{"formula": "ordered Hf0.5Zr0.5O2", "sg": "#7", "case": "magnesium substituting for hafnium (Mg_Hf), an ordered alloy, in its lowest form at each charge", "xc": "DFT-HSE06", "remark": "the supercell may bias an open shell's anisotropy; not checked against measurements", "strain derivative of the defect formation energy, dE_f/dε, for biaxial tension in the (001) plane, q = -1, EF at the VBM [meV/%]": 20, "linear coefficient of E_f(ε) for uniaxial stress in the [100] direction, ε > 0 in tension, charge state -1, εF at the VBM [meV/%]": 32}
{"formula": "monoclinic zirconium(IV) oxide", "case": "osmium substituting for zirconium (Os_Zr), in its lowest form at each charge", "xc": "DFT-r2SCAN", "remark": "the supercell may bias an open shell's anisotropy; not checked against measurements", "biaxial strain coefficient of the formation energy, (001) plane, tensile strain positive, charge state q = 0 [meV/%]": 96, "slope of defect formation energy vs. axial tensile strain, uniaxial stress in the [100] direction, q = 0 [meV/%]": 3}
{"formula": "indium gallium zinc oxide (InGaZnO4)", "sg": "#10", "case": "hafnium-zinc pair (Hf_In–Zn_Ga), with its cations ordered, in its lowest form at each charge", "xc": "DD-r²SCAN", "remark": "the supercell may bias an open shell's anisotropy; not checked against measurements", "strain derivative of the defect formation energy, dE_f/dε, for biaxial tension in the (001) plane, q = +1, EF at the VBM [meV/%]": 16, "linear coefficient of E_f(ε) for uniaxial stress in the [100] direction, ε > 0 in tension, charge state +1, εF at the VBM [meV/%]": -15}
{"formula": "alpha-Al2O3", "sg": "R-3c", "case": "Nb on Al's site, in its lowest form at each charge", "xc": "DFT-r2SCAN", "remark": "the supercell may bias an open shell's anisotropy; not checked against measurements", "biaxial strain coefficient of the formation energy, (001) plane, tensile strain positive, charge state q = 0 [meV/%]": -295, "slope of defect formation energy vs. axial tensile strain, uniaxial stress in the [100] direction, q = 0 [meV/%]": -104}
{"formula": "bixbyite diindium trioxide", "case": "titanium-oxygen pair (Ti_In–O_i), in its lowest form at each charge", "xc": "DFT-r2SCAN", "remark": "the supercell may bias an open shell's anisotropy; not checked against measurements", "lowest (most negative or least positive) strain derivative of the formation energy among defect orientations, (001) biaxial tension, charge state +2, Fermi level at the valence band maximum [meV/%]": -55, "max. slope of formation energy vs. (001) biaxial tensile strain across orientational variants of the defect, q = +2, EF = VBM [meV/%]": 3, "strain derivative of the defect formation energy for uniaxial stress along [110] (tensile strain positive), charge state +2, EF at the VBM, minimum over defect orientations [meV/%]": -42, "strain coefficient of the formation energy (tension positive) for uniaxial loading along [110] with free lateral relaxation, most positive over orientations, charge +2, Fermi level at EV [meV/%]": 7}
{"formula": "monoclinic hafnium(IV) oxide", "sg": "#14", "case": "bromine substituting for oxygen (Br_O), in its lowest form at each charge", "xc": "DFT-HSE06", "remark": "the supercell may bias an open shell's anisotropy; not checked against measurements", "biaxial strain coefficient of the formation energy, (001) plane, tensile strain positive, charge state q = 0 [meV/%]": -310, "slope of defect formation energy vs. axial tensile strain, uniaxial stress in the [100] direction, q = 0 [meV/%]": -52}
{"formula": "magnesium monoxide (MgO)", "case": "nitrogen-vacancy pair (N_O–V_O), in its lowest form at each charge", "xc": "DFT-HSE06", "remark": "the supercell may bias an open shell's anisotropy; not checked against measurements", "biaxial strain coefficient of the defect formation energy ((001) plane, tensile positive), lowest value over all orientations, charge state 0 [meV/%]": -86, "max. slope of formation energy vs. (001) biaxial tensile strain across orientational variants of the defect, charge 0 [meV/%]": -67, "strain derivative of the defect formation energy for uniaxial stress along [110] (tensile strain positive), charge state 0, minimum over defect orientations [meV/%]": -41, "strain derivative of the defect formation energy for uniaxial stress along [110] (tensile strain positive), charge state 0, maximum over defect orientations [meV/%]": -25}
{"formula": "monoclinic gallium sesquioxide", "case": "fluorine-vacancy pair (F_O–V_Ga), in its lowest form at each charge", "xc": "DFT-HSE06", "remark": "the supercell may bias an open shell's anisotropy; not checked against measurements", "strain derivative of the defect formation energy, dE_f/dε, for biaxial tension in the (001) plane, q = -1, EF at the VBM [meV/%]": 160, "linear coefficient of E_f(ε) for uniaxial stress in the [100] direction, ε > 0 in tension, charge state -1, εF at the VBM [meV/%]": 0}
{"formula": "alpha-quartz silicon(IV) oxide", "case": "palladium substituting for silicon (Pd_Si), in its lowest form at each charge", "xc": "HSEsol", "remark": "the supercell may bias an open shell's anisotropy; not checked against measurements", "strain derivative of the defect formation energy, dE_f/dε, for biaxial tension in the (001) plane, q = -1, EF at the VBM [meV/%]": -79, "strain derivative of the defect formation energy for uniaxial stress along [100] (tensile strain positive), charge state -1, EF at the VBM, minimum over defect orientations [meV/%]": -43, "strain coefficient of the formation energy (tension positive) for uniaxial loading along [100] with free lateral relaxation, most positive over orientations, charge -1, Fermi level at EV [meV/%]": -19}
{"formula": "β-Si3N4", "sg": "P63/m", "case": "Ge on Si's site next to a vacancy of Si, in its lowest form at each charge", "xc": "DD-r²SCAN", "remark": "the supercell may bias an open shell's anisotropy; not checked against measurements", "strain derivative of the defect formation energy, dE_f/dε, for biaxial tension in the (001) plane, q = -1, EF at the VBM [meV/%]": -5, "strain derivative of the defect formation energy for uniaxial stress along [100] (tensile strain positive), charge state -1, EF at the VBM, minimum over defect orientations [meV/%]": -57, "strain coefficient of the formation energy (tension positive) for uniaxial loading along [100] with free lateral relaxation, most positive over orientations, charge -1, Fermi level at EV [meV/%]": 107}